{"compound": "Ca3Mg7Ga4", "space_group": "#12", "method": "r²SCAN", "ρλ along the worst axis [×10⁻¹⁶ Ω m²]": 27.5}
{"compound": "C7H4OBr2", "space_group": "#11", "method": "r2SCAN+rVV10", "principal component of the electric field gradient at the oxygen site [×10²¹ V/m²]": -16.7, "oxygen electric field gradient (EFG) asymmetry parameter": 0.07, "magnitude of e²qQ/h at the O site [MHz]": 10.3, "highest pure quadrupole resonance frequency of oxygen [MHz]": 3.09, "principal component of the electric field gradient at the bromine site [×10²¹ V/m²]": 73.9, "bromine electric field gradient (EFG) asymmetry parameter": 0.20}
{"compound": "CaPdGa11", "space_group": "#12", "method": "r²SCAN", "E_form [eV per atom]": -0.14}
{"compound": "Rb3Sc3NpS8", "space_group": "#166", "method": "HSE", "computed minimum vertical gap between the valence and conduction bands [eV]": 2.97}